DFT results

Crystal, Space group, System, Theory, Remark, Result
hydrogen interstitial close to the amorphous Al2O3/amorphous InGaZn4O7 interface, -, "1.7 Å inside a-InGaZn4O7 from interface 2, coordinated by 1 O (q = +1) or 2 Zn (q = -1)", HISS, one site in one model; one charge is only metastable; the glass itself may hold the carrier; its depth differs with its charge; the same calculation in HSE06 missed its lab check, +1/-1 trap level above the valence band edge of amorphous InGaZn4O7 4.00 eV
amorphous gallium-zinc oxide (1:2 Ga:Zn), -, metal atom (of those within 4 Å) whose 1s level changes most at interstitial H (charge +1), HSE06 on r2SCAN geometries, such values missed their lab check; a learned potential made the glass; most sites include a lasting rearrangement of the glass, average absolute value of e²qQ/h (C_Q) for ⁷¹Ga at 5 such sites occupied by gallium 14.6 MHz; absolute ⁷¹Ga C_Q (lowest of 5 sites where that metal is Ga) 9.8 MHz; absolute ⁷¹Ga C_Q (highest of 5 sites where that metal is Ga) 22.5 MHz; 1σ scatter in the magnitude of C_Q(⁷¹Ga) over 5 sites occupied by Ga 5.7 MHz
sodium–platinum neutral-atom pair in isolation, -, "lowest state identified, atoms colliding head-on, vs. initial relative kinetic energy", scalar-relativistic ωB97M-V, "not checked against measurements; lacks spin-orbit coupling, which matters here", minimum internuclear distance at a collision energy of 1 eV 1.856 Å; minimum internuclear distance at a collision energy of 3 eV 1.723 Å; minimum internuclear distance at a collision energy of 10 eV 1.493 Å; minimum internuclear distance at a collision energy of 30 eV 1.262 Å; minimum internuclear distance at a collision energy of 100 eV 0.999 Å
"H-covered Si0.75Ge0.25(001) 2×1 surface, epitaxially strained by −1.0% to match Si", -, "reaction H* + H* → H2(g) (recombinative desorption) at the two atoms of one dimer (Si-H and Ge-H), 2.36 nm² surface cell", transition-state theory on HSE06-D3(BJ)//r2SCAN+rVV10, r2SCAN+rVV10 missed its lab check on barriers; a higher saddle may lie on the way; one random arrangement of the alloy; other bonds change too; the surface rearranged as it relaxed, "log10 of the rate coefficient for crossing the barrier, in s⁻¹, at 400 °C -3.0; log10 of the rate coefficient for crossing the barrier, in s⁻¹, at 600 °C 0.8; log10 of the rate coefficient for crossing the barrier, in s⁻¹, at 800 °C 3.2; log10 of the rate coefficient for crossing the barrier, in s⁻¹, at 1000 °C 4.8"
gaseous CoBr3, -, -, ωB97M-V//PBE0-D3(BJ), -, multiplicity (2S + 1) of the ground state 5
amorphous InGaZnO_x (In/Ga/Zn molar ratio 1/1/2), -, "Ga atom (bonded to 4 O; 3.29 Å from the defect) at an O vacancy holding one H (charge -1; as H on metal; the missing O was bonded to 1 Ga and 2 Zn; nearest metals Zn at 1.6 Å, Zn at 1.9 Å, Ga at 2.0 Å, Zn at 2.9 Å and Ga at 3.3 Å)", LAK on r2SCAN geometries, "such values missed their lab check; a learned potential made the glass; it may ionize in a larger cell; metals trap two of the electrons, and in HSE06 such forms are almost never as stable as charge +1", quadrupole interaction constant C_Q of the ⁷¹Ga nucleus 12.8 MHz
wet-etch step in which aqueous OH⁻ breaks the Hf-O bond of the HfO2 cluster model Hf(OH)2F-OHf(OH)3, -, "hydrolysis reaction, 3 additional explicit waters, etchant concentration 1 mol/L", ωB97M-V/C-PCM//B3LYP-D4, "this method missed its lab check; the change with temperature is unreliable; the metal has fewer neighbors than in many solids, so may react far more easily than its film; the metal may hold too few waters; ωB97M-V's barriers on metals are below measured ones; forms with a further bridge, which can be much lower, were left out", "log₁₀(k_TST/s⁻¹) per bond (80 °C, [etchant] = 1 M) 3.5"
amorphous InGaZnO4 of low density (5.53 g/cm³), -, "O atom (bonded to 3 In at 2.03 to 2.09 Å), defect-free, quenched sample 8", DFT (r2SCAN), such values missed their lab check; a learned potential made the glass, nuclear quadrupole coupling constant C_Q of ¹⁷O 4.49 MHz; quadrupole asymmetry parameter η 0.69
fluorine interstitial in the subsurface region of C54-TiSi2(111) (Si-terminated), -, "axes a < b < c, the most weakly bound atom of an adsorbed layer of 10.3 F atoms/nm² (7 per cell), with the others left on the surface, most stable site 2.15 to 4.3 Å deep", BEEF-vdW on rescaled rev-vdW-DF2 geometries, "the same calculation in rev-vdW-DF2 missed its lab check on pure metals; the clean surface is partly reconstructed; the layer reconstructs the surface, and other reconstructions may be lower; metastable, as a structure with a displaced host atom lies lower", E − E(F on surface) 4.25 eV
CH4 on the (10-11) surface of ruthenium, -, -, optB88-vdW//rev-vdW-DF2, the same calculation in rev-vdW-DF2 missed its lab check, adsorption energy (negative values indicate binding) -0.21 eV
"cubic rocksalt (B1) Zn0.67Mg0.33O doped with yttrium on 8.33% of the cation sites, charge-balanced by vacancies on 4.17% of the cation sites", -, "zero stress, one Zn26Mg16Y4O48 special quasirandom structure (SQS)", r2SCAN+rVV10, the same calculation in HSE06 missed its lab check, calculated Eg (counting any defect levels) 2.56 eV
N2 interstitial in amorphous Ga-Zn oxide with a cation ratio of Ga:Zn = 2:1, -, "next to a void, where at charge 0 it settles as molecular N2, both N atoms lacking metal bonds, Fermi level at the bottom of the conduction band, N2 gas as the reference state", DFT (r2SCAN), a learned potential made the glass; not checked against measurements; without dispersion; one site in one model, defect formation energy E^f[X^q] for q = 0 0.05 eV
amorphous InGaZnO_x (In/Ga/Zn molar ratio 5/1/6), -, "Zn atom (bonded to 4 O; 3.38 Å from the defect) at an O vacancy holding one H (charge +1; as H on metal; the missing O was bonded to 1 In and 3 Zn; nearest metals Zn at 1.8 Å, In at 2.1 Å, Zn at 2.4 Å, Zn at 2.4 Å and In at 3.6 Å)", LAK on r2SCAN geometries, such values missed their lab check; a learned potential made the glass, ⁶⁷Zn C_Q 13.5 MHz
amorphous HfO2 with 6.7 OH per nm², -, "surface Hf atom (bonded to 6 O, and to F of the adsorbate; 3.1 Å below the adsorbate-free surface's top heavy atom) beside reacted ClF3 (split into ClF (with no bond to the surface) and 2 × F (on Hf)), coverage 0.84 per nm²", PBEsol ΔSCF on r2SCAN+rVV10 geometries, "its lab check passed, but had no case like this; one small patch, and a learned potential made the glass; other products may be lower; less sure for a transition metal in a compound", Hf 4f7/2 relative binding energy (substrate line set to zero) 0.27 eV
Si–C bond scission by water in the low-k SiOCH cluster model Si(CH3)3–CH3 under aqueous conditions, -, "3 further explicit waters, in pure water, dissociative path", PBE0-D3(BJ)/SMD//B3LYP-D4, this method missed its lab check, "relative Gibbs energy of the pre-reactive complex (25 °C, separated reactants as zero) 20.7 kJ/mol; Gibbs energy of the first transition state relative to the separated reactants (Si-C breaks and H transfer, 25 °C) 213.5 kJ/mol; ΔG(intermediate) vs. separated reactants (bond broken, site left vacant, 25 °C) 208.7 kJ/mol; G_rel of the product complex (25 °C, reference: infinitely separated reactants) -69.6 kJ/mol"
Rh(110) slab with a single Br-for-Rh substitution at 4.0 Å depth, -, -, BEEF-vdW on rescaled rev-vdW-DF2 geometries, the same calculation in rev-vdW-DF2 missed its lab check on pure metals, "E_sub (Br from HBr(g) − ½H2(g), Rh to Rh(s)) 3.03 eV; segregation energy relative to the equivalent site 5.2 Å below the surface (negative if this site is favored) -0.05 eV"
OH-terminated amorphous SiO2 (4.1 OH nm⁻²), -, "reaction PH2(tBu) → C4H10P* + H* (by P-H scission, with the H going to the surface's O, opening one of the surface's Si-O bonds; PH2(tBu) = (tert-butyl)phosphine), 1.45 nm² supercell", r2SCAN+rVV10, one patch of a glass that a learned potential made; the slab has a lower form, H–O separation at the saddle point for the bond that forms 1.25 Å; P–Si separation at the saddle point for the bond that forms 2.32 Å; P–H separation at the saddle point for the bond that breaks 1.65 Å; O–Si separation at the saddle point for the bond that breaks 1.95 Å; lower bound on ν_imag of the transition state 1154 cm⁻¹
[AsO2(HO2)2(OH)]²⁻ in aqueous solution, -, "trigonal bipyramidal, singlet, ligand bound by 2 O, protonated at O ×2; ligand, in any protonation state: peroxide", B3LYP-D4/C-PCM with no outer waters, -, minimum bond distance r(As–O_lig) 1.942 Å; longest bond length from As to the ligand's O 1.971 Å; As–O(oxido) bond length 1.689 Å; As–O(hydroxide) bond distance 1.810 Å
the aqueous cleavage of the Si-N bond of Si(OH)2-NH in the ring Si(OH)2NH(SiH2NH)3 (a cluster model of silicon nitride) by HF2⁻, -, "3 further explicit waters, etchant at 1 mol/L, associative path", LC-ωPBE-D3(BJ)/SMD//B3LYP-D4, this method missed its lab check, "G_rel of the product complex (25 °C, reference: infinitely separated reactants) -15.2 kJ/mol"
beta-Si3N4, P63/m, "Ti on Si's site next to interstitial H, charge -2, spin 1/2, about Cs symmetry, nucleus: H with 2 Si at 1.75 Å and 1 Ti at 1.78 Å, part of the defect, 1.78 Å from the atom with the most spin", hybrid DFT (HSE06), -, ¹H principal hyperfine coupling constant (smallest in magnitude) 6.42 MHz; ¹H hyperfine parameter A2 (principal values ordered by magnitude) -25.3 MHz; ¹H A-tensor principal component of greatest magnitude -28.3 MHz
sinoite (disilicon dinitride oxide), -, "pair made of a Si vacancy and F replacing O (VSi–FO), global-minimum configuration found for each charge state", DD-r2SCAN, the supercell may bias an open shell's anisotropy; not checked against measurements, "formation energy shift per percent of tensile biaxial (001) strain, q = -2, at EF = EV -198 meV/%; first derivative of the defect formation energy with respect to tensile strain, [100] uniaxial stress, q = -2, Fermi level pinned at the top of the valence band -93 meV/%"
bond-breaking step that turns adsorbed AlH(CH3) into adsorbed Al(CH3) plus hydrogen adatom on Al/Sc-terminated Al3Sc(111), -, -, r2SCAN+rVV10//rev-vdW-DF2, the same calculation in rev-vdW-DF2 missed its lab check; no saddle was found on the path, "barrier along the proposed path, relative to the adsorbed reactant 0.31 eV"
the Σ3 (112)[1-10] symmetric tilt grain boundary in bcc W, -, -, DFT (r2SCAN), -, shortest W–W interatomic distance 2.72 Å
gas-phase dissociative ionization e⁻ + LuMe → Lu + CH3⁺ + 2 e⁻, -, -, B2GP-PLYP-D3(BJ)//ωB97X-D3(BJ), not checked against measurements; an atom's spin-orbit lowering may be too small, thermodynamic threshold energy at 0 K 12.99 eV